Compound & Case & Theory & Remark & Core-level Pt 4f7/2 binding energy (from the Fermi level, calibrated to one measured line) [eV] & Core-level Pt 4f7/2 binding-energy shift (relative to the substrate's own line) [eV] \\
\hline
bare Pt(111) & surface Pt atom (bonded to 9 Pt, and to C of the adsorbate; 0.2 Å above the adsorbate-free surface's top heavy atom; one of 3 alike) beside intact adsorbed Mo(CO)6, coverage 0.94 per nm² & PBEsol ΔSCF on r2SCAN+rVV10 geometries & its lab check passed, but had no case like this; at best metastable, as a reacted form is lower & 71.72 & 0.66 \\